First-principles data

At the r2SCAN level, Ta2Ru (P4/mmm) shows an intrinsic resistivity at 300 K of 50.3 uOhm cm.
At the HSE06 level, CuAu-ordered CuInS2 (P-4m2) (-1% biaxial strain in the (001) plane) shows a strain perpendicular to the (001) plane of 1.288 %.
At the HSE06 level, GePtO4 (I41md) (remark: without LO-TO splitting) shows a maximum zone-center phonon frequency (no LO-TO splitting) of 863 cm^-1.
At the r2SCAN level, the Sc-Hf-Rh-Zn compound ScHfRhZn (P4mm, No. 99) shows a ΔHf of -0.65 eV per atom.
At the PBEsol on HSE06 bands+SOC level, NaPd2H (sodium palladium hydride) (Fd-3m, No. 227) (remark: doubtful) shows a directionally averaged electron mobility at room temperature of 130.9 cm2/V·s.
According to LAK, Ti2W2GeSi (P4mm, No. 99) (remark: doubtful: it includes the strain energy of another functional's geometry) has a ΔHf of -0.31 eV per atom.
At the LAK level, Cu2CdGeS2Se2 (Fmm2) (remark: doubtful: it includes the strain energy of another functional's geometry) shows a ΔHf of -0.52 eV per atom.
At the r2SCAN level, Sn4SSeTe2 (R3m, No. 160) (at 3 GPa) shows a cell volume per atom of 27.4 Å³ per atom.
At the PBEsol level, Eu2Pd4AsP3 (Amm2) (remark: without LO-TO splitting) shows a maximum zone-center phonon frequency (no LO-TO splitting) of 404 cm^-1.
At the HSE06+D3 level, SnBr3 (C2/m) shows a cell volume per atom of 43.8 Å³ per atom.
At the GW (G0W0 from r²SCAN) level, AlBNP (Pmc21, No. 26) (+3% biaxial strain parallel to (100)) (remark: doubtful: the pseudopotential, basis or grid may have caused an error) shows a computed band gap Eg of 1.67 eV.
At the LDA level, GaSiO3 (P-31m) (remark: doubtful: it includes the strain energy of another functional's geometry) shows a ΔHf of -2.68 eV per atom.
According to r2SCAN, La4Se5S (P-1, No. 2) has a cell volume per atom of 34.1 Å³ per atom.
At the GW (G0W0 from PBEsol) level, dehydroxylated pyrophyllite (Al2Si4O11) shows a computed band gap Eg of 7.21 eV.
According to optB88-vdW, LuInGa2N4 (lutetium indium gallium nitride) (I-4, No. 82) has a conduction-band effective mass of 0.18 m₀.
At the MACE-MPA-0 (machine-learned potential) level, TiPtHg (P4/nmm) (remark: without LO-TO splitting) shows a maximum zone-center phonon frequency (no LO-TO splitting) of 183 cm^-1.
According to SG4, ZrNiCuSi2 (zirconium nickel copper silicide) (I-4m2, No. 119) has a computed band gap Eg of 0.00 eV.
At the vdW-DF-cx level, Ti2CuB2 (titanium copper boride) (P4/mbm, No. 127) shows a computed band gap Eg of 0.00 eV.
At the PET-OMat-S (machine-learned potential) level, the Mg-Ta-Co compound MgTaCo2 (P4/mmm, No. 123) (-0.8% biaxial strain parallel to (001)) shows an E_strain of 1.138 meV per atom and a mean biaxial stress (tension positive) of -1.594 GPa.
At the r2SCAN level, ZrAuAl (P-6m2) shows a mass density of 9.439 g/cm³, an average nearest-neighbor distance of 2.710 Å and an average distance from the Al site to its 3 nearest neighbors of 2.552 Å.
At the HSE06 level, MoSiGe (P3212, No. 153) shows a computed band gap Eg of 0.49 eV.
At the LDA level, MgCu4P2 (magnesium copper phosphide) (P42/mnm, No. 136) (-2.4% biaxial strain parallel to (001)) shows a density of states N(E) averaged over approximately EF ± 0.4 eV of 0.154 states/eV per atom.
At the r2SCAN level, Pb3S2BrCl (Cm, No. 8) shows a hole effective mass (harmonic mean over directions) of 0.387 m₀, a highest Γ-point phonon frequency of the simulation cell of 238.5 cm^-1 and a ΔH_mix relative to Pb3S2Br2 (C2/m) and Pb3S2Cl2 (C2/m) of 1.099 meV per atom.
At the MACE-MPA-0 (machine-learned potential) level, Ti2PdNiZn2In2 (P-4m2) shows a cell volume per atom of 16.0 Å³ per atom.